| compound | symmetry | system | method | remark | result |
|---|---|---|---|---|---|
| titanium-doped ZrO₂ in the polar Pca2_1 phase, Ti on 12.5% of cation sites | - | (001) film, +2% biaxial strain, Zr₂₈Ti₄O₆₄ SQS cell, single domain, axis 1 = long axis, axis 3 ∥ P (fluorite reference) | r²SCAN+rVV10 | not checked against measurements; the polar phase is strongly distorted | effective piezoelectric coefficient d33,f of a clamped film along the film normal -11.31 pm/V |
| HfOsP | P-62m, no. 189 | r²SCAN geometry | LAK | - | ballistic conductance per unit area across the (0001) plane 0.681 ×10¹⁵ S/m²; ballistic conductance per unit area across the (10-10) plane 0.295 ×10¹⁵ S/m²; ballistic conductance per unit area across the (11-20) plane 0.293 ×10¹⁵ S/m²; ballistic conductance per unit area across the (10-11) plane 0.593 ×10¹⁵ S/m² |
| [1-100] symmetric tilt grain boundary with (11-26) boundary plane in hcp Re | - | - | GGA-PBEsol | the same calculation in r2SCAN missed its lab check | σ_GB (grain boundary energy) 1.718 J m⁻² |
| rutile magnesium fluoride | P4₂/mnm, no. 136 | silicon substituting for fluorine (Si_F) | DD-RSH-CAM | a charge may not be stable | zero-phonon energy for hole capture at a centre of charge +2 8.91 eV; relaxation energy E_rel (hole capture, initial charge +2) 3.23 eV; average phonon energy ⟨ħω⟩ for hole trapping at a defect of charge +2 46 meV; lower bound on the HR factor for hole capture at charge +2 69.5; classical nonradiative hole-trapping barrier (defect charge +2 before capture) 2.50 eV; emission maximum assuming radiative hole capture by a center of charge +2 5.68 eV |